Simulation summary

formula, system, functional, remark, result
CsCl-type RhAl(110) / one sheet of graphene / CsCl-type RhAl(110) junction, "bottom first, surface-cell ratio 5:12:5, strained no more than 0.6%, each crystal rotated 5° then 5° from the previous one measured between close-packed rows, zigzag rows of the sheet", PBEsol + Landauer transport, the same calculation in r2SCAN missed its lab check on sharp joins of pure metals; an idealized interface, resistance-area product 83.0 fΩ m²; mean probability of electron backscattering at the interface 97.3 %; Landauer conductance per unit area 0.01173 ×10¹⁵ S/m²
the C11b MoSi2(110) / 7.1 Cl atoms per nm² / C11b MoSi2(110) junction, "listed from the bottom up, close-packed rows parallel", r2SCAN + Landauer transport, "this method missed its lab check on sharp joins of pure metals; an idealized interface; sensitive to the cell, as the crystal has few channels", resistance-area product 24.0 fΩ m²; mean probability of electron backscattering at the interface 73.0 %; Landauer conductance per unit area 0.03048 ×10¹⁵ S/m²
fcc Cu(111) / Sc-terminated C15 Al2Sc(111) junction, "bottom layer first, 4 lower to 1 upper surface cells, strain at most 2.8%, close-packed rows parallel", LAK + Landauer transport, the same calculation in r2SCAN missed its lab check on sharp joins of pure metals; an idealized interface, resistance-area product 1.48 fΩ m²; average reflection probability R for electrons incident from the lower Cu side 68.6 %; mean electron reflection probability for incidence from the upper Al2Sc 34.9 %; Landauer conductance per unit area 0.3494 ×10¹⁵ S/m²
hcp Ru(0001)–hcp Ru(0001) contact with a rock-salt TiC(001) interlayer 4 atomic layers thick, "films in order from the bottom, supercell of 15/10/15 surface cells, strained ≤ 1.8% to match, close-packed rows of each film at 4° then 4° to those of the film below", r2SCAN + Landauer transport, this method missed its lab check on sharp joins of pure metals; an idealized interface, resistance-area product 2.65 fΩ m²; mean probability of electron backscattering at the interface 81.7 %; Landauer conductance per unit area 0.3084 ×10¹⁵ S/m²
(1 -1 3)//(-2 -3 4) asymmetric boundary (41°) in MnP-structured RhSi, -, LAK + Landauer transport, the same calculation in r2SCAN missed its lab check on pure metals' clean boundaries, resistance-area product 4.56 fΩ m²; mean electron reflectivity seen from the (1 -1 3) grain 57.4 %; mean electron reflectivity seen from the (-2 -3 4) grain 62.2 %; Landauer conductance per unit area 0.1312 ×10¹⁵ S/m²
C54 TiSi2(001) / 7.7 N atoms per nm² / bcc Mo(110) junction, "bottom first and top last, 4:11 matched surface cells, strain ε_max = 2%, close-packed directions offset by 13° from each crystal to the one above, unit cell with a shortest and c longest", r2SCAN + Landauer transport, this method missed its lab check on sharp joins of pure metals; an idealized interface; a lower structure may exist, resistance-area product 1.96 fΩ m²; average electron backscattering probability at the interface for incidence from the lower TiSi2 43.6 %; mean electron reflectance for downward incidence from the upper Mo 73.9 %; Landauer conductance per unit area 0.3003 ×10¹⁵ S/m²
(111) interface with fcc Au below and fcc Ir above, "listed bottom to top, common cell with 12:13 surface unit cells, peak strain 1.5%, successive crystals' close-packed directions rotated 16°", PBEsol + Landauer transport, the same calculation in r2SCAN missed its lab check; an idealized interface, resistance-area product 0.700 fΩ m²; average reflection probability R for electrons incident from the lower Au side 23.0 %; mean electron reflectance for downward incidence from the upper Ir 66.0 %; Landauer conductance per unit area 0.6354 ×10¹⁵ S/m²
the (112) twin boundary in MnP-type NiSi, -, LAK + Landauer transport, the same calculation in r2SCAN missed its lab check on pure metals' clean boundaries, resistance-area product 2.10 fΩ m²; mean probability of electron backscattering at the interface 55.2 %; Landauer conductance per unit area 0.2620 ×10¹⁵ S/m²
CsCl-type RuAl(110) / N-terminated rock-salt TiN(111) (11 atomic planes) / CsCl-type RuAl(110) junction, "films in order from the bottom, supercell of 6/10/6 surface cells, strained ≤ 1.6% to match, close-packed rows of each film at 19° then 19° to those of the film below", r2SCAN + Landauer transport, this method missed its lab check on sharp joins of pure metals; an idealized interface; it has moments that may be an artifact, resistance-area product 2.49 fΩ m²; mean probability of electron backscattering at the interface 77.2 %; Landauer conductance per unit area 0.3105 ×10¹⁵ S/m²
asymmetric 46.4° grain boundary (12 -11 5)/(16 -3 -5) (Σ29) in CsCl-type RuAl, -, LAK + Landauer transport, the same calculation in r2SCAN missed its lab check on pure metals' clean boundaries, resistance-area product 1.33 fΩ m²; mean electron reflectivity seen from the (12 -11 5) grain 65.0 %; mean electron reflectivity seen from the (16 -3 -5) grain 63.3 %; Landauer conductance per unit area 0.4808 ×10¹⁵ S/m²
symmetric Σ17(530)[001] tilt boundary in face-centered cubic silver, -, r2SCAN + Landauer transport, this method missed its lab check, resistance-area product 0.134 fΩ m²; mean probability of electron backscattering at the interface 10.7 %; Landauer conductance per unit area 0.8000 ×10¹⁵ S/m²
Σ59 (553)[1-10] symmetric tilt grain boundary in bcc Mo, -, r2SCAN + Landauer transport, this method missed its lab check; may not be converged, resistance-area product 0.950 fΩ m²; mean probability of electron backscattering at the interface 53.3 %; Landauer conductance per unit area 0.5613 ×10¹⁵ S/m²
(301)[010] symmetric tilt grain boundary in θ-CuAl2, -, r2SCAN + Landauer transport, this method missed its lab check on pure metals' clean boundaries; may include another fault beside the boundary, resistance-area product 0.964 fΩ m²; mean probability of electron backscattering at the interface 47.6 %; Landauer conductance per unit area 0.4937 ×10¹⁵ S/m²
bcc W(110) / 1 atomic plane of rock-salt TiN(001) / bcc W(110) junction, "films in order from the bottom, supercell of 15/12/15 surface cells, strained ≤ 2.2% to match, close-packed rows of each film at 8° then 8° to those of the film below", PBEsol+SOC + Landauer transport, the same calculation in r2SCAN missed its lab check on sharp joins of pure metals; an idealized interface; a layer is distorted or partly rebuilt; a lower structure may exist, resistance-area product 2.12 fΩ m²; mean probability of electron backscattering at the interface 61.4 %; Landauer conductance per unit area 0.2893 ×10¹⁵ S/m²
bcc-W(110)/fcc-Cu(111) interface at an interfacial O coverage of 3 atoms nm⁻², "listed bottom to top, common cell with 14:18 surface unit cells, peak strain 1.3%, successive crystals' close-packed directions rotated 6°", r2SCAN + Landauer transport, this method missed its lab check on sharp joins of pure metals; an idealized interface, resistance-area product 1.73 fΩ m²; average reflection probability R for electrons incident from the lower W side 55.7 %; mean electron reflectance for downward incidence from the upper Cu 68.0 %; Landauer conductance per unit area 0.3569 ×10¹⁵ S/m²
L1_2 Al3Sc(111)/Si/L1_2 Al3Sc(111) junction with 8.1 Si atoms/nm², "bottom layer first, close-packed rows kept parallel, leads in twinned orientation", PBEsol + Landauer transport, the same calculation in r2SCAN missed its lab check on sharp joins of pure metals; an idealized interface, resistance-area product 0.987 fΩ m²; mean probability of electron backscattering at the interface 34.8 %; Landauer conductance per unit area 0.3528 ×10¹⁵ S/m²
the Sc-rich antiphase boundary on (1 0 0) with displacement vector 1/2[1 -1 1] in CsCl-type ScAl, -, r2SCAN + Landauer transport, "this method missed its lab check on pure metals' clean boundaries; without spin, though a magnetic state lies lower", resistance-area product 2.97 fΩ m²; mean probability of electron backscattering at the interface 52.9 %; Landauer conductance per unit area 0.1781 ×10¹⁵ S/m²
(40-45) twin boundary of TaN with the WC structure, -, PBEsol + Landauer transport, "the same calculation in r2SCAN missed its lab check on pure metals' clean boundaries; a lower structure may exist; sensitive to the cell, as the crystal has few channels", resistance-area product 56.4 fΩ m²; mean probability of electron backscattering at the interface 68.8 %; Landauer conductance per unit area 0.01219 ×10¹⁵ S/m²
Σ37 (610)[001] symmetric tilt grain boundary in CsCl-type IrAl, -, PBEsol + Landauer transport, the same calculation in r2SCAN missed its lab check on pure metals' clean boundaries, resistance-area product 4.49 fΩ m²; mean probability of electron backscattering at the interface 60.4 %; Landauer conductance per unit area 0.1346 ×10¹⁵ S/m²
(1 -3 10)//(1 -1 -6) asymmetric boundary (68°) in Os2Al3-structured Ru2Al3, -, LAK + Landauer transport, the same calculation in r2SCAN missed its lab check on pure metals' clean boundaries; a lower structure may exist; a form of nearly equal energy has another resistance, resistance-area product 2.93 fΩ m²; mean electron reflectivity seen from the (1 -3 10) grain 57.0 %; mean electron reflectivity seen from the (1 -1 -6) grain 55.5 %; Landauer conductance per unit area 0.1918 ×10¹⁵ S/m²
(10-14)[1-210] symmetric tilt grain boundary of hcp Zr, -, LAK + Landauer transport, the same calculation in r2SCAN missed its lab check; may include another fault beside the boundary; may depend on the cell's size; the boundary changed form in its last relaxation, resistance-area product 2.97 fΩ m²; mean probability of electron backscattering at the interface 62.0 %; Landauer conductance per unit area 0.2088 ×10¹⁵ S/m²
Σ53 (720)[001] symmetric tilt grain boundary in fcc Rh, -, r2SCAN + Landauer transport, this method missed its lab check; may not be converged, resistance-area product 0.458 fΩ m²; mean probability of electron backscattering at the interface 52.0 %; Landauer conductance per unit area 1.134 ×10¹⁵ S/m²
Σ5 (430)/(100)[001] asymmetric tilt grain boundary in CsCl-type RhAl, -, PBEsol + Landauer transport, the same calculation in r2SCAN missed its lab check on pure metals' clean boundaries, resistance-area product 3.80 fΩ m²; mean electron reflectivity seen from the (430) grain 61.1 %; mean electron reflectivity seen from the (100) grain 65.5 %; Landauer conductance per unit area 0.1665 ×10¹⁵ S/m²
bcc Mo(110) / P63/mmc Al3Ir(11-20) junction, "bottom layer first, 9 lower to 1 upper surface cells, strain at most 2.8%, close-packed rows parallel", r2SCAN + Landauer transport, this method missed its lab check on sharp joins of pure metals; an idealized interface, resistance-area product 6.51 fΩ m²; average reflection probability R for electrons incident from the lower Mo side 90.7 %; mean electron reflection probability for incidence from the upper Al3Ir 57.6 %; Landauer conductance per unit area 0.1139 ×10¹⁵ S/m²